Simulation summary

A neutral vacancy on the C sublattice in C1 Ca1 N2 (space group C2/m, monoclinic) (under -0.5% of biaxial strain in the (0001) plane, 32-atom cell, from the pure elements) was studied in DFT-PBEsol, where its ΔEf equals 3.40 eV.
Neutral H in an interstitial position in B1 W2 (space group I4/mcm, tetragonal) (24-atom cell, W-rich) was studied in DFT-PBEsol, where its ΔEf equals 0.62 eV.
Within DFT-PBE, neutral antisite Se on the Sn sublattice (site 2 of 2) in S1 Se1 Sn1 (space group R3m, rhombohedral) (24-atom cell, from the pure elements) (remark: doubtful: it includes the strain energy of another functional's geometry) is found to have a ΔEf of 1.70 eV.
Neutral antisite W on the Mo sublattice in Mo2 N4 Ta1 W1 (space group P-6m2, hexagonal) (32-atom cell, from the pure elements) was studied in DFT-PBEsol, where its ΔEf equals 0.48 eV.
A neutral Si interstitial in C2 Si1 W1 (space group P63mc, hexagonal) (32-atom cell, from the pure elements) was studied in SCAN (remark: doubtful: it includes the strain energy of another functional's geometry), where its ΔEf equals 0.97 eV.
A neutral Ga vacancy in GaAlPSb (space group R3m) (under -2.25% of biaxial strain in the (0001) plane (on the ordered crystal's own axes), 28-atom cell, from the pure elements) was studied in DFT-PBEsol, where its ΔEf equals 2.13 eV.
Within DFT-PBEsol, neutral antisite Bi on the Ba sublattice (site 2 of 2) in Ba2 Bi1 Cl2 O4 Sb1 (space group Amm2, orthorhombic) (30-atom cell, from the pure elements) is found to have a ΔEf of 5.75 eV.
Within r2SCAN+SOC, a neutral vacancy on the Ru sublattice (site 2 of 3) in Pt1 Ru5 (space group P-6m2, hexagonal) (under +1.5% of biaxial strain in the (0001) plane, 24-atom cell, Ru-rich) (remark: doubtful: it includes the strain energy of another functional's geometry) is found to have a ΔEf of 3.23 eV.
Within r2SCAN+D3(BJ), a neutral Se vacancy (site 3 of 8) in Hf4TiS2Se8 (space group P3m1) (45-atom cell, from the pure elements) is found to have a ΔEf of 4.09 eV.
A neutral Nb vacancy (site 3 of 3) in Nb3MoN4 (space group Pmm2) (32-atom cell, from the pure elements) was studied in DFT-PBE (remark: doubtful: it includes the strain energy of another functional's geometry), where its ΔEf equals 1.91 eV.
A neutral vacancy on the Mg sublattice (site 3 of 3) in Mg5 O7 Zn2 (space group C2/m, monoclinic) (42-atom cell, from the pure elements) was studied in DFT-PBE, where its ΔEf equals 7.24 eV.
Within DFT-PBE, a neutral vacancy on the Ti sublattice in C2 Mo1 Ti1 (space group R-3m, rhombohedral) (28-atom cell, from the pure elements) is found to have a ΔEf of 5.25 eV.
Within LAK, a neutral Se interstitial in Cu3 Sc1 Se3 (space group R-3, rhombohedral) (28-atom cell, from the pure elements) (remark: doubtful: it includes the strain energy of another functional's geometry) is found to have a ΔEf of 3.38 eV.
Within DFT-PBE, a neutral single vacancy in Fe (space group I4/mmm, tetragonal) (32-atom cell, from the pure elements) is found to have a ΔEf of 2.06 eV. In experiments on Fe (Im-3m), the vacancy formation energy is 154 kJ/mol, or 1.6 eV.
Within DFT-PBE, neutral antisite Sb on the Te sublattice (next to 1 Bi and 2 In) in a sheet of Bi2 In1 Sb1 Te6 (20-atom cell, from the pure elements) (remark: doubtful) is found to have a ΔEf of 1.19 eV.
A neutral O interstitial in Ba1 O9 Sr2 Ti3 (space group P4/mmm, tetragonal) (30-atom cell, from the pure elements) was studied in PW91 (remark: doubtful: it includes the strain energy of another functional's geometry), where its ΔEf equals 4.56 eV.